First-principles data

r2SCAN meta-GGA predicts that Tl2GaAl2N5 (space group I-4m2) has a density of 7.624 g/cm³, an average nearest-neighbor distance of 2.010 Å, an a of 3.308 Å, a lattice parameter c of 23.98 Å and an average distance from the Tl site to its 4 nearest neighbors of 2.221 Å.